Crystal	Space group	Case	Method	Result
Sr2IrPdO6	I4/m	-	revTPSS	electronic density of states near the Fermi level (within about 0.2 eV) 0.331 states/eV per atom; near-EF spin polarization 0.20 %; maximum site-projected spin moment 1.284 μ_B
AlC	P63/mmc	-	BLYP	electronic density of states near the Fermi level (within about 0.2 eV) 0.572 states/eV per atom; Fermi velocity averaged over the Fermi surface 4.912 10⁵ m/s
epsilon-Ag3Sn	-	-1.6% uniaxial strain along [001]	r2SCAN+rVV10	electronic density of states near the Fermi level (within about 0.2 eV) 0.263 states/eV per atom
FeMn2Sn	Fm-3m	-	revPBE	electronic density of states near the Fermi level (within about 0.2 eV) 0.521 states/eV per atom; Fermi velocity averaged over the Fermi surface 4.034 10⁵ m/s; near-EF spin polarization 19.70 %; maximum site-projected spin moment 2.948 μ_B
CoRuGeSi	P4mm	-1% biaxial strain in the (110) plane	r2SCAN	electronic density of states near the Fermi level (within about 0.2 eV) 0.562 states/eV per atom; Fermi velocity averaged over the Fermi surface 2.841 10⁵ m/s; E_strain 3.612 meV/atom; mean in-plane stress σ∥ (positive = tensile) -4.622 GPa
NiSi2	Fm-3m	-	revPBE	electronic density of states near the Fermi level (within about 0.2 eV) 0.306 states/eV per atom; Fermi velocity averaged over the Fermi surface 7.056 10⁵ m/s
AuAg2In3	Amm2	+1% uniaxial strain along [100]	LDA	electronic density of states near the Fermi level (within about 0.2 eV) 0.293 states/eV per atom; E_strain 0.463 meV/atom; σ (uniaxial, tension positive) 0.854 GPa
Ru2CoNiAl4	R-3m	+3.6% uniaxial strain along [0001]	PBE	electronic density of states near the Fermi level (within about 0.2 eV) 0.225 states/eV per atom; E_strain 13.64 meV/atom; σ (uniaxial, tension positive) 9.162 GPa